Relaxed structures from a DFT study of these cases:
- an O vacancy with added 2 H near the interface of monoclinic HfO2(001) on amorphous SiO2
- an O vacancy near the interface of monoclinic HfO2(001) on amorphous SiO2

They can include metastable forms and reference structures, such as a clean host or a free molecule. Learned potentials proposed many of the starting structures, and made any amorphous part.

A periodic cell (H2Hf50O177Si39, charge +4), relaxed in r2SCAN:
268
Lattice="11.4649 0 0 0.1224 11.5557 0 0 0 26.6217" pbc="T T T"
O 0.542 4.063 0.046
O 10.519 1.824 0.093
O 2.954 8.61 0.113
O 7.99 8.821 0.08
O 3.48 11.308 0.073
O 1.223 6.721 0.241
O 6.219 4.116 0.277
O 2.846 2.286 0.489
O 9.698 5.318 0.504
O 0.662 9.313 0.513
O 7.509 0.259 0.595
Hf 5.748 11.388 0.579
O 5.527 6.978 0.778
Hf 10.062 9.015 0.942
Hf 3.611 6.76 0.974
Hf 0.831 2.24 1.175
Hf 7.822 4.503 1.201
Hf 4.774 3.163 1.3
Hf 9.182 0.783 1.364
Hf 0.181 5.576 1.549
Hf 2.477 10.101 1.526
Hf 6.891 8.006 1.634
O 1.258 0.319 1.773
O 8.379 2.705 1.809
O 3.699 4.873 1.775
O 5.904 9.739 1.868
O 10.716 7.37 2.016
O 5.546 1.478 2.342
O 7.829 6.188 2.443
O 10.207 10.71 2.414
O 0.985 3.786 2.524
O 3.367 8.377 2.592
O 10.885 1.767 2.72
O 8.682 8.694 2.711
O 6.383 4.056 2.808
O 1.761 6.287 2.811
O 3.913 10.985 2.788
O 3.597 2.841 3.218
O 10.376 5.121 3.218
O 8.198 0.568 3.26
O 1.308 9.741 3.27
O 5.978 7.609 3.497
Hf 0.293 0.015 3.609
Hf 7.217 2.312 3.622
Hf 2.714 4.622 3.643
Hf 9.577 6.989 3.666
Hf 4.925 9.373 3.709
Hf 4.059 1.068 3.989
Hf 10.942 3.366 4.098
Hf 6.407 5.714 4.11
Hf 1.858 7.947 4.091
Hf 8.764 10.331 4.054
O 2.024 0.792 4.426
O 8.934 3.026 4.531
O 4.407 5.424 4.466
O 6.75 10.066 4.452
O 11.314 7.557 4.594
O 5.944 1.338 5.037
O 1.381 3.652 5.082
O 8.296 5.95 5.096
O 10.636 10.565 5.067
O 3.735 8.263 5.165
O 11.225 1.494 5.305
O 6.671 3.803 5.38
O 2.148 6.106 5.403
O 9.039 8.422 5.372
O 4.464 10.735 5.358
O 3.693 2.083 5.932
O 10.583 4.46 5.923
O 1.468 9.031 5.926
O 8.375 11.397 5.905
O 6.056 6.63 6.046
Hf 1.684 1.784 6.217
Hf 6.388 11.027 6.231
Hf 8.577 4.102 6.278
Hf 4.037 6.416 6.298
Hf 10.957 8.678 6.294
Hf 10.005 0.468 6.666
Hf 5.421 2.781 6.677
Hf 0.846 5.125 6.701
Hf 7.796 7.393 6.718
Hf 3.213 9.687 6.71
O 4.447 4.56 7.117
O 6.825 9.187 7.089
O 2.289 11.501 7.088
O 9.184 2.351 7.238
O 11.467 6.947 7.289
O 6.326 1.115 7.68
O 1.726 3.449 7.684
O 8.682 5.735 7.728
O 11.005 10.342 7.671
O 4.125 8.011 7.773
O 0.209 1.352 7.872
O 7.131 3.676 7.963
O 2.537 6.015 8.008
O 4.902 10.583 7.954
O 9.469 8.258 8.058
O 8.924 0.135 8.507
O 11.206 4.796 8.601
O 2.112 9.328 8.558
O 4.375 2.471 8.677
O 6.768 7.114 8.667
Hf 1.212 11.161 8.826
Hf 8.022 1.928 8.883
Hf 3.433 4.296 8.876
Hf 5.822 8.879 8.87
Hf 10.36 6.619 9.042
Hf 0.17 2.957 9.226
Hf 4.858 0.606 9.266
Hf 7.246 5.271 9.302
Hf 9.558 9.903 9.32
Hf 2.587 7.555 9.358
O 7.554 9.598 9.705
O 2.861 0.2 9.787
O 5.227 5.032 9.763
O 9.714 2.299 10.118
O 0.64 7.224 10.053
O 2.059 3.267 10.202
O 6.701 0.952 10.275
O 0.591 1.141 10.327
O 9.076 5.455 10.296
O 11.394 10.24 10.276
O 4.473 7.85 10.402
O 7.41 3.443 10.524
O 2.951 5.652 10.565
O 5.299 10.286 10.58
O 9.813 8.063 10.883
O 9.115 11.066 11.091
Hf 2.412 1.577 11.244
O 11.314 3.93 11.197
O 4.464 1.372 11.282
O 2.211 9.123 11.293
Hf 9.275 3.866 11.524
Hf 4.915 5.954 11.518
Hf 7.249 10.571 11.487
Hf 10.702 0.344 11.648
O 6.871 6.293 11.556
Hf 6.288 2.312 11.841
Hf 0.239 8.346 11.806
Hf 4.013 9.29 11.824
Hf 1.57 4.734 11.927
H 4.538 0.235 12.211
O 5.214 4.03 12.372
O 1.668 6.882 12.517
O 7.418 8.95 12.511
Hf 8.443 7.248 12.561
O 1.18 0.791 12.661
O 2.691 3.108 12.687
O 11.089 10.23 12.765
O 7.147 0.619 12.908
O 7.946 2.924 12.966
O 4.161 7.702 13.038
O 4.65 11.092 13.001
O 9.411 5.137 13.064
O 3.476 5.349 13.201
O 9.788 1.194 13.257
O 10.606 7.232 13.288
Si 4.045 3.593 13.51
H 1.278 0.903 13.618
O 4.927 2.051 13.645
O 0.539 4.888 13.581
Si 2.882 6.818 13.598
Si 8.287 1.516 13.756
Si 10.668 5.683 13.984
O 1.165 9.01 14.098
Si 4.613 0.599 14.335
Si 11.521 10.221 14.32
O 8.106 7.032 14.486
O 3.121 0.594 14.892
O 3.848 3.785 15.065
O 2.535 7.129 15.135
O 0.864 11.378 15.13
O 10.223 9.851 15.151
O 7.905 1.573 15.32
O 5.686 0.253 15.447
O 10.54 5.408 15.562
Si 1.773 8.494 15.562
O 2.768 9.711 15.949
Si 2.316 11.278 15.906
Si 8.059 7.118 16.107
Si 6.601 1.336 16.309
O 5.737 2.695 16.521
O 6.591 7.573 16.537
O 0.474 8.428 16.49
Si 4.361 3.578 16.587
Si 10.426 9.107 16.597
O 9.154 8.172 16.69
O 8.468 5.764 16.92
O 4.55 5.08 17.104
Si 10.033 5.38 17.136
O 3.165 2.82 17.35
O 2.276 0.326 17.35
O 4.29 7.717 17.596
O 6.983 0.685 17.71
O 6.169 9.831 17.749
O 10.492 10.202 17.738
Si 5.828 8.255 17.788
O 11.013 6.459 17.859
O 2.226 6.083 17.976
Si 3.834 6.204 18.042
O 10.135 4.094 18.138
Si 2.64 1.613 18.284
Si 6.903 10.94 18.696
Si 0.855 6.311 18.827
O 1.254 1.946 18.998
O 6.322 7.754 19.245
Si 9.995 10.546 19.248
O 8.376 10.562 19.25
O 3.842 1.243 19.259
O 4.448 5.918 19.503
O 10.57 0.389 19.613
O 1.046 7.676 19.636
Si 10.607 4.195 19.739
O 0.538 5.034 19.761
O 5.905 11.196 19.932
Si 0.196 1.458 20.136
Si 5.814 6.516 20.149
O 7.024 5.462 20.234
O 10.572 9.395 20.222
Si 4.677 0.665 20.519
O 10.814 2.779 20.462
O 1.701 10.049 20.504
O 9.513 4.961 20.635
Si 0.591 8.857 20.614
O 5.536 1.854 21.175
O 1.057 0.888 21.389
Si 8.091 5.002 21.368
O 3.709 11.525 21.508
Si 2.133 11.143 21.642
O 5.382 6.924 21.654
O 7.59 3.535 21.909
O 5.099 4.264 22.013
O 0.554 8.343 22.144
Si 6.08 2.985 22.177
O 8.159 6.107 22.578
Si 4.973 5.74 22.676
O 1.767 10.484 23.092
O 3.489 5.868 23.227
Si 0.789 9.223 23.472
O 5.973 2.323 23.67
Si 7.39 6.547 23.945
O 5.973 5.805 23.95
O 10.836 9.727 24.039
O 7.17 8.123 24.214
O 10.183 0.647 24.305
O 11.166 2.982 24.409
O 1.768 4.488 24.393
O 3.521 1.377 24.541
O 8.329 10.387 24.485
Si 3.236 5.078 24.615
O 1.406 8.291 24.629
O 10.815 5.538 24.739
Si 4.831 2.344 24.79
Si 9.855 10.728 24.801
O 4.225 3.825 24.931
Si 0.345 4.319 25.044
Si 11.099 1.597 25.181
O 8.223 5.992 25.236
Si 7.326 9.364 25.241
O 1.146 1.102 25.685
Si 9.745 6.215 25.733
O 5.99 10.149 25.679
O 3.455 6.077 25.814
Si 2.787 1.076 25.947
O 10.194 7.721 26.015
Si 1.449 8.189 26.218
O 5.281 1.77 26.274
O 10.009 10.765 26.433

A periodic cell (H2Hf50O177Si39, charge +4), relaxed in r2SCAN:
268
Lattice="11.4649 0 0 0.1224 11.5557 0 0 0 26.6217" pbc="T T T"
O 0.545 4.074 0.026
O 10.482 1.837 0.077
O 2.895 8.63 0.082
O 7.943 8.853 0.111
O 3.436 11.307 0.091
O 1.188 6.731 0.202
O 6.098 4.144 0.292
O 2.779 2.277 0.506
O 0.6 9.305 0.482
O 7.444 0.248 0.619
O 9.666 5.277 0.559
Hf 5.676 11.386 0.614
O 5.483 6.982 0.744
Hf 3.566 6.764 0.889
Hf 10.004 9.014 0.932
Hf 0.775 2.233 1.177
Hf 7.728 4.5 1.185
Hf 9.123 0.789 1.356
Hf 4.687 3.17 1.351
Hf 0.138 5.579 1.544
Hf 2.397 10.087 1.52
Hf 6.825 8 1.643
O 1.185 0.308 1.782
O 8.278 2.693 1.792
O 3.59 4.896 1.763
O 5.82 9.72 1.879
O 10.644 7.36 2.009
O 5.46 1.456 2.382
O 7.75 6.164 2.448
O 10.123 10.696 2.395
O 0.905 3.769 2.528
O 3.276 8.346 2.574
O 10.805 1.751 2.723
O 8.609 8.67 2.713
O 6.286 4.037 2.811
O 1.648 6.269 2.845
O 3.825 10.958 2.803
O 3.502 2.827 3.233
O 10.33 5.114 3.24
O 8.134 0.557 3.277
O 1.22 9.716 3.261
O 5.881 7.569 3.491
Hf 7.12 2.284 3.626
Hf 0.32 11.541 3.608
Hf 2.609 4.608 3.658
Hf 9.49 6.954 3.656
Hf 4.816 9.331 3.714
Hf 3.965 1.042 4.006
Hf 8.659 10.299 4.044
Hf 10.845 3.346 4.106
Hf 6.307 5.684 4.123
Hf 1.766 7.927 4.094
O 6.641 10.025 4.448
O 1.928 0.746 4.453
O 8.837 3.04 4.495
O 4.311 5.373 4.494
O 11.223 7.537 4.58
O 10.522 10.529 5.045
O 5.852 1.286 5.056
O 1.29 3.612 5.108
O 8.198 5.903 5.109
O 3.633 8.214 5.182
O 11.126 1.452 5.324
O 6.561 3.747 5.39
O 2.048 6.059 5.434
O 8.93 8.361 5.369
O 4.349 10.689 5.37
O 3.589 2.046 5.934
O 1.353 9.012 5.927
O 8.257 11.291 5.925
O 10.485 4.368 5.974
O 5.951 6.569 6.067
Hf 1.583 1.741 6.237
Hf 6.269 10.951 6.24
Hf 8.463 4.051 6.288
Hf 3.931 6.338 6.332
Hf 10.84 8.603 6.283
Hf 9.868 0.424 6.641
Hf 5.322 2.716 6.694
Hf 0.751 5.059 6.742
Hf 7.704 7.32 6.735
Hf 3.096 9.636 6.73
O 8.938 2.224 7.121
O 6.694 9.099 7.095
O 4.347 4.485 7.175
O 2.197 11.482 7.162
O 11.318 6.86 7.257
O 10.869 10.282 7.64
O 6.19 1.027 7.699
O 1.639 3.365 7.741
O 8.576 5.652 7.767
O 4 7.952 7.8
O 0.062 1.304 7.921
O 7 3.613 7.996
O 2.445 5.936 8.047
O 9.345 8.19 8.036
O 4.771 10.507 7.964
O 8.841 0.083 8.539
O 1.978 9.274 8.551
O 4.202 2.324 8.684
O 11.165 4.734 8.657
O 6.661 7.014 8.708
Hf 0.957 11.089 8.772
Hf 7.909 1.864 8.867
Hf 3.307 4.18 8.927
Hf 5.701 8.774 8.879
Hf 10.227 6.521 9.047
Hf 4.759 0.509 9.276
Hf 0.097 2.893 9.319
Hf 9.398 9.815 9.311
Hf 7.117 5.179 9.386
Hf 2.487 7.497 9.386
O 7.41 9.576 9.683
O 9.609 2.462 9.858
O 5.098 4.834 9.852
O 0.545 7.167 9.966
O 2.79 11.456 9.955
O 11.269 10.088 10.217
O 6.548 0.835 10.281
O 2.021 3.061 10.335
H 2.737 10.531 10.326
O 8.961 5.349 10.368
O 0.445 0.994 10.49
O 4.42 7.658 10.456
O 5.151 10.15 10.538
O 7.302 3.274 10.553
O 2.807 5.53 10.607
O 9.646 7.931 10.784
O 2.291 9.124 11.232
O 9.005 10.901 11.152
O 4.264 1.238 11.316
O 11.248 3.813 11.271
Hf 2.21 1.413 11.497
Hf 7.107 10.476 11.513
Hf 9.201 3.671 11.576
Hf 4.736 5.762 11.618
O 6.71 6.059 11.567
Hf 6.163 2.214 11.838
Hf 11.536 8.238 11.756
Hf 10.78 11.499 11.823
Hf 4.065 9.076 11.908
Hf 1.484 4.643 12.027
H 4.606 0.064 12.247
Hf 8.334 7.082 12.421
O 7.186 8.752 12.362
O 4.955 3.777 12.47
O 1.566 6.932 12.526
O 11.049 9.842 12.742
O 9.699 1.537 12.833
O 7.181 0.626 12.877
O 2.458 2.924 12.891
O 4.997 10.887 12.932
O 1.079 0.435 12.983
O 7.667 2.996 13.034
O 9.305 5.01 13.068
O 4.131 7.496 13.115
O 10.482 7.117 13.17
O 3.229 5.261 13.265
Si 3.893 3.239 13.64
O 0.437 4.888 13.638
Si 8.296 1.615 13.662
Si 2.731 6.774 13.652
O 4.602 1.681 13.801
Si 10.524 5.64 13.975
O 1.76 9.726 14.226
Si 4.91 0.195 14.433
O 8.115 7.055 14.367
Si 1.004 11.197 14.422
O 10.933 11.067 14.952
O 3.895 3.713 15.126
O 2.305 7.308 15.103
O 4.004 10.864 15.235
O 8.259 1.619 15.271
O 6.187 0.255 15.354
Si 1.617 8.721 15.545
O 8.969 9.262 15.488
O 1.659 0.373 15.647
O 10.351 5.417 15.553
Si 8.274 7.8 15.799
O 11.501 8.646 15.805
Si 10.398 9.854 15.944
Si 6.94 1.394 16.254
O 6.04 2.744 16.335
O 6.811 7.924 16.425
Si 2.912 11.037 16.432
Si 4.668 3.611 16.548
O 2.368 9.531 16.736
O 4.914 5.151 16.909
O 9.145 7.072 16.97
Si 10.296 5.938 17.105
O 10.352 10.419 17.427
O 3.603 2.889 17.494
O 0.252 6.595 17.51
O 3.41 0.257 17.667
O 7.207 0.803 17.711
O 4.612 7.724 17.655
Si 6.11 8.353 17.814
O 6.309 9.947 17.86
Si 4.263 6.17 18.006
O 2.681 5.971 18.104
O 10.017 4.802 18.251
Si 3.112 1.679 18.433
O 1.535 1.734 18.706
Si 7.058 11.088 18.735
Si 1.271 6.39 18.76
Si 10.13 10.611 19.023
O 6.697 7.744 19.206
O 8.524 10.67 19.289
O 10.771 0.404 19.442
O 4.995 5.746 19.371
O 1.427 7.753 19.589
O 4.036 1.742 19.728
Si 10.739 4.436 19.708
O 0.688 5.226 19.709
O 10.817 9.38 19.817
Si 0.405 1.507 19.861
O 6 11.388 19.906
O 11.037 2.877 19.953
Si 6.208 6.498 20.126
O 7.452 5.515 20.365
O 1.85 10.173 20.439
Si 0.784 8.942 20.455
Si 4.864 0.785 20.733
O 9.852 4.898 20.979
O 1.207 1.042 21.212
O 3.703 0.006 21.583
O 5.885 1.707 21.556
Si 8.378 5.022 21.599
O 5.563 6.875 21.573
Si 2.215 11.268 21.595
O 5.28 4.211 21.97
O 0.567 8.5 22.005
O 7.8 3.588 22.155
Si 6.294 3.014 22.384
Si 5.071 5.702 22.579
O 8.327 6.147 22.791
O 1.713 10.624 23.023
O 3.56 5.811 23.075
Si 0.76 9.328 23.379
O 6.081 2.51 23.925
O 5.989 5.778 23.917
O 10.789 9.776 23.962
Si 7.38 6.548 24.053
O 10.13 0.68 24.303
O 1.681 4.723 24.324
O 7.118 8.119 24.287
O 11.253 2.967 24.384
Si 3.208 5.158 24.516
O 8.281 10.392 24.484
O 3.54 1.394 24.572
O 1.356 8.386 24.564
O 10.666 5.467 24.756
Si 9.812 10.747 24.775
Si 4.804 2.419 24.88
O 4.085 3.854 24.941
Si 0.323 4.349 25.029
Si 11.088 1.599 25.17
Si 7.28 9.392 25.271
O 8.099 5.983 25.418
O 1.119 1.065 25.681
O 3.459 6.2 25.68
O 5.94 10.173 25.696
Si 9.669 6.179 25.794
Si 2.758 1.074 25.953
O 10.128 7.692 26.016
Si 1.397 8.207 26.157
O 5.204 1.803 26.363
O 9.968 10.766 26.409

A periodic cell (H2Hf50O177Si39, charge +4), relaxed in r2SCAN:
268
Lattice="11.4649 0 0 0.1224 11.5557 0 0 0 26.6217" pbc="T T T"
O 0.544 4.033 0.033
O 10.485 1.797 0.086
O 2.896 8.593 0.09
O 7.942 8.8 0.101
O 3.436 11.267 0.093
O 1.189 6.693 0.199
O 6.12 4.102 0.286
O 2.787 2.236 0.513
O 9.66 5.248 0.54
O 0.602 9.264 0.502
O 7.45 0.2 0.627
Hf 5.68 11.343 0.61
O 5.48 6.933 0.759
Hf 3.561 6.723 0.895
Hf 10.003 8.971 0.934
Hf 0.78 2.189 1.182
Hf 7.742 4.455 1.189
Hf 4.7 3.134 1.343
Hf 9.13 0.741 1.363
Hf 0.136 5.541 1.542
Hf 2.4 10.046 1.531
Hf 6.825 7.96 1.64
O 1.18 0.259 1.784
O 8.288 2.648 1.795
O 3.584 4.849 1.752
O 5.82 9.676 1.875
O 10.642 7.318 2.011
O 5.466 1.417 2.374
O 7.756 6.123 2.449
O 10.133 10.65 2.407
O 0.908 3.731 2.53
O 3.277 8.303 2.58
O 10.81 1.711 2.728
O 8.61 8.631 2.713
O 6.292 3.996 2.803
O 1.65 6.236 2.84
O 3.833 10.918 2.803
O 3.521 2.796 3.238
O 10.329 5.071 3.237
O 8.144 0.514 3.283
O 1.242 9.681 3.307
O 5.896 7.537 3.496
Hf 7.129 2.243 3.622
Hf 0.321 11.5 3.618
Hf 2.608 4.567 3.652
Hf 9.49 6.916 3.66
Hf 4.819 9.287 3.713
Hf 3.967 1.004 3.998
Hf 10.849 3.304 4.109
Hf 6.318 5.644 4.117
Hf 1.765 7.875 4.114
Hf 8.667 10.254 4.053
O 1.929 0.727 4.429
O 6.644 9.995 4.447
O 8.843 2.995 4.502
O 4.315 5.351 4.465
O 11.218 7.506 4.591
O 5.856 1.247 5.045
O 1.291 3.56 5.109
O 8.205 5.869 5.113
O 10.537 10.476 5.064
O 3.634 8.18 5.176
O 11.127 1.407 5.33
O 6.573 3.719 5.37
O 2.043 6.002 5.416
O 8.92 8.325 5.372
O 4.345 10.638 5.376
O 3.592 1.965 5.94
O 8.268 11.248 5.932
O 10.484 4.338 5.973
O 1.371 8.878 6.038
O 5.954 6.525 6.065
Hf 1.586 1.674 6.237
Hf 6.276 10.915 6.241
Hf 8.465 4.02 6.288
Hf 3.935 6.297 6.308
Hf 10.829 8.556 6.306
Hf 9.877 0.383 6.654
Hf 5.334 2.682 6.669
Hf 0.754 4.999 6.739
Hf 7.693 7.293 6.744
Hf 3.121 9.601 6.74
O 8.974 2.205 7.135
O 4.338 4.445 7.129
O 6.671 9.062 7.099
O 2.087 11.354 7.087
O 11.322 6.805 7.28
O 6.244 1 7.677
O 1.644 3.305 7.731
O 10.868 10.23 7.662
O 8.573 5.629 7.777
O 3.978 7.894 7.787
O 0.069 1.259 7.949
O 7.009 3.59 7.981
O 2.443 5.86 7.999
O 9.339 8.159 8.033
O 4.771 10.496 7.957
O 8.854 0.06 8.536
O 4.294 2.34 8.589
O 11.191 4.679 8.695
O 6.64 7 8.727
O 2.123 9.295 8.83
Hf 0.931 11.034 8.802
Hf 7.938 1.853 8.875
Hf 3.313 4.092 8.895
Hf 5.665 8.757 8.893
Hf 10.223 6.475 9.051
Hf 4.831 0.55 9.254
Hf 9.337 9.79 9.326
Hf 0.136 2.828 9.352
Hf 7.106 5.151 9.389
Hf 2.468 7.34 9.357
O 2.753 0.074 9.678
O 7.356 9.592 9.682
H 3.021 10.663 9.741
O 5.055 4.863 9.835
O 9.64 2.374 9.918
O 0.532 7.177 10.019
O 11.24 10.012 10.24
O 6.604 0.82 10.282
O 2.059 2.931 10.317
O 8.964 5.316 10.367
O 0.499 0.868 10.511
O 7.312 3.265 10.532
O 2.712 5.457 10.546
O 4.246 7.707 10.494
O 5.111 10.149 10.528
O 9.582 7.906 10.738
O 4.29 1.402 11.164
O 8.967 10.913 11.153
O 11.284 3.684 11.325
O 6.688 6.035 11.532
Hf 2.286 1.17 11.555
Hf 9.205 3.631 11.6
Hf 4.712 5.819 11.602
Hf 7.058 10.491 11.572
Hf 11.374 8.343 11.724
Hf 10.581 0.055 11.838
Hf 6.122 2.195 11.808
Hf 1.604 4.411 11.947
Hf 4.109 9.248 12.026
O 2.661 10.664 12.088
O 2.038 8.013 12.285
O 7.272 8.715 12.289
Hf 8.292 7.044 12.384
O 4.908 3.829 12.482
O 10.981 9.947 12.741
O 7.18 0.676 12.888
O 9.624 1.638 12.854
O 2.53 2.806 12.909
H 2.12 10.394 12.899
O 7.613 3.081 13.039
O 9.439 5.027 13.022
O 3.088 5.586 13.044
O 0.767 0.729 13.148
O 5.359 10.551 13.073
O 10.43 7.284 13.193
O 4.37 7.629 13.188
O 0.604 5.381 13.3
Si 2.807 7.125 13.479
Si 3.994 3.045 13.613
O 4.804 1.599 13.665
Si 8.22 1.707 13.692
Si 10.617 5.771 13.875
Si 5.031 0.053 14.311
O 8.054 6.966 14.325
O 1.53 10.038 14.28
Si 0.751 11.49 14.574
O 2.216 7.551 14.913
O 3.853 3.65 15.04
O 3.807 11.135 15.005
O 10.702 11.186 15.067
O 8.147 1.675 15.296
O 6.138 0.176 15.436
O 10.579 5.424 15.439
Si 1.541 8.913 15.501
O 8.905 9.192 15.457
Si 8.231 7.718 15.747
O 1.479 0.558 15.802
O 11.456 8.762 15.858
Si 10.262 9.878 15.988
Si 6.847 1.372 16.29
Si 2.87 11.212 16.336
O 5.919 2.707 16.364
O 6.794 7.847 16.425
Si 4.58 3.632 16.506
O 2.397 9.677 16.647
O 4.825 5.19 16.784
O 9.137 6.939 16.849
Si 10.36 5.899 17.008
O 3.494 0.375 17.54
O 3.492 3.006 17.499
O 0.239 6.648 17.49
O 10.145 10.371 17.489
O 4.598 7.748 17.646
O 7.166 0.811 17.751
Si 6.115 8.331 17.805
O 6.374 9.915 17.844
Si 4.237 6.187 17.94
O 10.087 4.738 18.13
O 2.656 6.016 18.073
Si 3.11 1.723 18.4
O 1.54 1.651 18.703
Si 1.252 6.427 18.739
Si 7.022 11.083 18.761
Si 10.051 10.612 19.088
O 6.686 7.707 19.195
O 4.993 5.694 19.27
O 10.744 0.395 19.432
O 8.461 10.719 19.416
Si 10.747 4.421 19.63
O 1.395 7.783 19.579
O 4.04 1.772 19.691
O 0.675 5.247 19.672
Si 0.393 1.484 19.848
O 11.06 2.873 19.9
O 10.766 9.387 19.869
O 5.894 11.333 19.878
Si 6.176 6.442 20.075
O 7.408 5.449 20.319
O 1.81 10.188 20.448
Si 0.751 8.951 20.469
Si 4.825 0.788 20.707
O 9.82 4.875 20.875
O 1.156 1.046 21.229
O 5.894 1.671 21.516
Si 8.364 4.985 21.539
O 5.51 6.813 21.514
O 3.655 0.047 21.576
Si 2.176 11.281 21.604
O 5.266 4.159 21.956
O 0.57 8.485 22.016
O 7.798 3.557 22.127
Si 6.295 2.971 22.359
Si 5.061 5.654 22.552
O 8.329 6.124 22.72
O 1.694 10.622 23.034
O 3.56 5.762 23.079
Si 0.758 9.312 23.39
O 6.081 2.455 23.898
O 6.005 5.754 23.869
Si 7.399 6.522 23.998
O 10.781 9.742 23.972
O 10.129 0.646 24.313
O 1.707 4.646 24.339
O 7.132 8.09 24.255
O 11.241 2.935 24.391
Si 3.226 5.112 24.524
O 8.277 10.366 24.492
O 3.541 1.361 24.574
O 1.361 8.372 24.573
O 10.702 5.447 24.752
Si 9.808 10.714 24.784
Si 4.817 2.374 24.872
O 4.119 3.819 24.952
Si 0.335 4.309 25.034
Si 11.088 1.565 25.177
Si 7.281 9.348 25.262
O 8.126 5.953 25.353
O 1.122 1.036 25.686
O 3.464 6.164 25.682
O 5.94 10.124 25.695
Si 9.681 6.15 25.772
Si 2.763 1.037 25.956
O 10.14 7.66 26.014
Si 1.397 8.174 26.164
O 5.218 1.76 26.355
O 9.969 10.728 26.419
